First-principles data

Calculations on TbAu2Si2 (I4/mmm) with r2SCAN, from the optical spectrum yield a Drude plasma energy ħω_p of 5.08 eV.
With hybrid DFT (HSE06), we obtain for CaPbTe2 (No. 123) (temperature: 300) a κL,c (300 K, BTE, HSE06) of 2.42 W m-1 K-1.
Calculations on CaAl4O7 (C2/c) (temperature: 300) with Boltzmann equation in the hybrid HSE06 yield an average κL at 300 K (HSE06, BTE) of 9.79 W m-1 K-1, a κL along the lowest-κ direction at 300 K (HSE06, BTE) of 8.21 W m-1 K-1, a κL,max/κL,min at 300 K (HSE06, BTE) of 1.49, an average phonon linewidth-to-frequency ratio at 300 K from the Boltzmann transport equation with HSE06 of 1.19 % and an off-diagonal fraction κOD/κL at 300 K from phonon Boltzmann transport at the HSE06 level of 7.15 %.
Calculations on SrCu2As2 (No. 139) with DFT (r2SCAN) yield a mean atomic volume of 19.0 Å³ per atom.
Calculations on Sr2Cu2In (No. 71) with DFT (PBEsol) yield an elastic shear modulus of 20 GPa and an E-modulus of 51 GPa.
With DFT (r2SCAN), we obtain for HfVB4 (No. 191) a total magnetic moment per atom of 0.00 Bohr magnetons per atom.
With phonons at Γ and the response to a field (r2SCAN+rVV10), we obtain for Sn2Sb2Te5 (No. 164) an AMSET input static dielectric constant ε0 of 432.6 and an effective polar optical phonon energy ħω_po of 16 meV.
Calculations on Sc4SiS2 (No. 36) (spin-orbit: if heavy) with r2SCAN with the coupling to phonons yield a γ (r2SCAN, with SOC correction if any) of 14.86 mJ/(mol K²).